| formula | space group | method | remark | enthalpy of mixing ΔH_mix from the R-3c end members LaAlO3 and YAlO3 [meV atom⁻¹] |
|---|---|---|---|---|
| Al2 La1 O6 Y1 | R32 | hybrid DFT (HSE06) | doubtful: it includes the strain energy of another functional's geometry | 17.16 |